Computed values

At the r2SCAN level, the F-S pair (F off-centre on a vacant Ru site and S on Ru's site) in Ru (space group P63/mmc) (96-site supercell) (remark: not checked against measurements; may include binding to the vacancy beside F; the two sharing one site, which wasn't tried, may be lower; the interaction reaches far, so further shells and periodic images may matter; only an order of magnitude, with no vibrational entropy) shows a log₁₀ K_eq for the pairing reaction X + Y ⇌ XY at 100 °C (dilute limit, concentrations normalized per host atom) of 19.1 and a log₁₀ K_eq for the pairing reaction X + Y ⇌ XY at 400 °C (dilute limit, concentrations normalized per host atom) of 10.6.

According to optB86b-vdW on r2SCAN geometries, vacancy-mediated rhodium diffusion in cubic hafnium(III) nitride (space group Fm-3m) (on Hf's site, paired with a vacancy of Hf) (remark: the same calculation in r2SCAN missed its lab check) has a Q at fixed vacancy concentration of 2.83 eV.

According to r2SCAN+rVV10, the etch step (*Si)2SiBr2 → the surface without it + SiBr2(g) (SiBr2 leaving; once the site has reacted with 1 HBr) on H-covered Si(111) with one adatom bound to each topmost Si (1.15 nm² cell) (remark: the saddle may be that of another motion; so low a frequency is only rough) has a lower limit of the transition-state imaginary vibrational frequency of 23 cm^-1.

At the r2SCAN+rVV10 level, ZrO2 + 12.5 at.% Ga (cation basis), orthorhombic Pbca, antipolar, with 3.12% of O sites empty to balance the dopant charge (clamped to the polar phase's (111) plane at 0% biaxial strain, in its own lowest orientation, one quasi-random Zr28Ga4O62 cell) (remark: not checked against measurements; the polar phase is strongly distorted) shows an energy difference from the polar Pca2_1 film, E − E_film(Pca2_1) of 29.6 meV per formula unit.

At the RPBE level, a single Mn adatom on Au(111) (remark: the same calculation in r2SCAN+rVV10 missed its lab check on barriers) shows an activation energy for adatom hopping along the easiest direction of 0.052 eV and an adatom–surface atom exchange barrier, E_ex of 0.302 eV.

At the HSE06 ΔSCF on r2SCAN geometries level, an O atom (neighbours In at 2.04 Å (which has 6 O), In at 2.08 Å (7 O), In at 2.10 Å (3 O); 2.97 Å from the defect) at an O vacancy with one H 2.5 Å away (charge -1; as H on metal; the missing O was bonded to 3 In; the metals nearest to the vacant site are In at 1.6 Å, In at 1.9 Å, In at 2.2 Å, Ga at 3.2 Å and In at 3.5 Å) in amorphous In-Ga oxide (In:Ga = 1:1) (remark: not checked against measurements; a learned potential made the glass; metals trap two of the electrons, and in HSE06 such forms are almost never as stable as charge +1; without the cell's charged background, about 0.2 eV higher per unit of positive charge) shows an O 1s chemical shift in binding energy, referenced to the average of all O sites in the defect-free film of -0.72 eV.

At the harmonic transition-state theory on rev-vdW-DF2 level, the ε-TaN(10-11) surface reaction Ta(CH3)2(NH)Cl2(ad) + H(ad) → Ta(CH3)(NH)Cl2(ad) + CH4(ad) (N termination) (remark: this method missed its lab check on barriers; a lower path, on which other bonds change too, may exist; the barrier may be far too high, as the path may not begin at the reactant's lowest pose) shows a log10 of the forward reaction rate per site in s⁻¹ at unit coverages and 200 °C of -8.5, a log10 of the forward reaction rate per site in s⁻¹ at unit coverages and 300 °C of -4.7 and a log10 of the forward reaction rate per site in s⁻¹ at unit coverages and 400 °C of -2.0.

According to transition-state theory on RPBE//r2SCAN+rVV10, the etch step (*O)3Si(OH) + HF(g) → (*O)2SiF(OH) + *OH (HF breaking the Si-O back bond) on α-quartz SiO2(10-10) surface with 7.6 vicinal Si-OH groups per nm² (1.31 nm² cell) (remark: r2SCAN+rVV10 missed its lab check on barriers) has a log10 of the elementary-step rate per free surface site in s⁻¹ from the gas at p = 1 Torr and T = 25 °C of -30.2, a log10 of the elementary-step rate per free surface site in s⁻¹ from the gas at p = 1 Torr and T = 250 °C of -16.3, a log10 of the elementary-step rate per free surface site in s⁻¹ from the gas at p = 1 Torr and T = 600 °C of -8.9, a log base 10 of the per-second reaction rate constant of the adsorbed species at 25 °C of -24.7, a log base 10 of the per-second reaction rate constant of the adsorbed species at 250 °C of -8.8 and a log base 10 of the per-second reaction rate constant of the adsorbed species at 600 °C of -0.4.